DFT results

r2SCAN+SOC predicts that SrCaH2Cl2 in P4mm has a valence-band spin splitting of 0.00 meV and a conduction-band spin splitting of 0.00 meV.
r2SCAN+SOC predicts that C10H16O5 in P-1 has a valence-band spin splitting of 0.00 meV, a linear-in-k valence-band spin-splitting parameter of 0.00 eV Å, a conduction-band spin splitting of 0.00 meV and a spin-splitting coefficient α for conduction electrons of 0.00 eV Å.
r2SCAN+SOC gives NaBrF2 in P6_3/mmc a valence-band spin splitting of 0.00 meV, a linear-in-k valence-band spin-splitting parameter of 0.00 eV Å, a conduction-band spin splitting of 0.00 meV and a spin-splitting coefficient α for conduction electrons of 0.00 eV Å.
r2SCAN+SOC gives bismuth sesquioxide (Bi2O3) in Pm a valence-band spin splitting of 5 meV, a linear-in-k valence-band spin-splitting parameter of 0.11 eV Å and a conduction-band spin splitting of 180 meV.
r2SCAN+SOC predicts that Na2CaCdSb2 in Pmc2_1 has a valence-band spin splitting of 42 meV, a linear-in-k valence-band spin-splitting parameter of 1.0 eV Å, a conduction-band spin splitting of 0.00 meV and a spin-splitting coefficient α for conduction electrons of 0.29 eV Å.
r2SCAN+SOC gives SrZnF4 in P2_1/c a valence-band spin splitting of 0.00 meV, a linear-in-k valence-band spin-splitting parameter of 0.00 eV Å, a conduction-band spin splitting of 0.00 meV and a spin-splitting coefficient α for conduction electrons of 0.00 eV Å.
r2SCAN+SOC gives Ca2OBrF in C2/m a valence-band spin splitting of 0.00 meV, a linear-in-k valence-band spin-splitting parameter of 0.00 eV Å, a conduction-band spin splitting of 0.00 meV and a spin-splitting coefficient α for conduction electrons of 0.00 eV Å.
r2SCAN+SOC predicts that Fr2LaInBr6 in Fm-3m has a valence-band spin splitting of 0.00 meV, a linear-in-k valence-band spin-splitting parameter of 0.00 eV Å, a conduction-band spin splitting of 0.00 meV and a spin-splitting coefficient α for conduction electrons of 0.00 eV Å.